rhombohedral Cu3Zn (11-20) surface (space group R-3m), 3.8 Å slab by PBE => work function 4.1 eV
monoclinic HfTiGe2Si2 (100) surface (space group C2), 4.4 Å slab by PBE => work function 4.2 eV
rhombohedral ordered Zr0.5Ti0.5N (10-10) surface (space group R-3m), 3.6 Å slab by LDA => work function 3.3 eV
YPbPS, (110) film, about 12 Å thick (on the ordered crystal's own axes), with Sc for the outermost Y by PBE => work function 3.7 eV
monoclinic TiSnS2Se2 (space group Pm), freestanding sheet, 1 layer thick by optB88-vdW (remark: doubtful) => work function 6.1 eV
orthorhombic TaIrSi (010) surface (space group Pnma), 7.6 Å slab by PBEsol => work function 5.0 eV
monoclinic Fe3Ni2 (100) surface (space group C2/m), 5.8 Å slab by PBE => work function 4.6 eV
Cu (space group Fm-3m), (001) surface, 5.4 Å film by PBE => work function 4.6 eV; vs measured: work function 4.6 eV (single crystal, (001) face)
AuFeTe2 (space group P-3m1), (10-10) surface, 14.3 Å film by PBEsol (remark: doubtful) => work function 4.8 eV
Au, thin film exposing the (111) face, around 9 angstroms thick, outermost gold swapped out for indium by PBE => work function 4.1 eV
trigonal WMoC (11-20) surface (space group P3m1), 7.6 Å slab by PBE => work function 4.1 eV
CrB-type CaSi (001) surface, 3.9 Å slab by r2SCAN => work function 2.8 eV
HfC, thin film exposing the (110) face, around 10 angstroms thick, outermost hafnium swapped out for niobium by PBEsol => work function 4.3 eV
SrMgScCd, (110) film, about 8 Å thick, with Ba for the outermost Sr by PBEsol => work function 2.9 eV
Co2NiSi6 (space group I4/mmm), (100) surface, 5.6 Å film by WC => work function 4.8 eV
B2 CoSi (110) surface, 11.8 Å slab by PBE => work function 4.8 eV; vs measured: CoSi (P213): work function 4.87 eV (polycrystal)
orthorhombic Ta2W (100) surface (space group Fmmm), 9.7 Å slab by PBEsol => work function 4.0 eV
orthorhombic CuAl4 (001) surface (space group Immm), 7.0 Å slab by RPBE+D3 => work function 4.0 eV
AuAl, (001) film, about 12 Å thick by WC => work function 4.3 eV
rhombohedral AuAgIn (11-20) surface (space group R3m), 6.2 Å slab by LDA => work function 4.5 eV
orthorhombic ordered Hf0.5Zr0.5Si (010) surface (space group Pmc21), 15.7 Å slab by r2SCAN => work function 3.9 eV
PtCu3 (space group Pmmm), (110) surface, 8.7 Å film by PBE => work function 5.0 eV
rhombohedral PdIr (10-11) surface (space group R-3m), 4.7 Å slab by r²SCAN+SOC => work function 5.2 eV
orthorhombic PtPdSi2 (010) surface (space group Pmc21), 12.1 Å slab by PBE => work function 4.8 eV
trigonal TiSSe (space group P3m1), freestanding sheet, 1 layer thick by LDA => work function 5.7 eV
HfMoAs4 (space group Cm), (010) surface, 5.0 Å film by PBEsol => work function 4.3 eV
orthorhombic WOS (100) surface (space group Cmmm), 6.9 Å slab by PBEsol => work function 5.1 eV
half-Heusler YAuSn (space group F-43m), (110) surface, 7.0 Å film by PBEsol => work function 4.1 eV
tetragonal CoNiAl2 (110) surface (space group P4/mmm), 4.0 Å slab by PBEsol => work function 4.8 eV
monoclinic Sn4Ge3 (110) surface (space group C2/m), 8.0 Å slab by SCAN => work function 4.3 eV
monoclinic FeTi2S2Se2 (001) surface (space group C2/m), 10.5 Å slab by PBE (remark: doubtful) => work function 4.8 eV
WGe2 (space group I4/mmm), (001) surface, 8.3 Å film by revPBE => work function 4.4 eV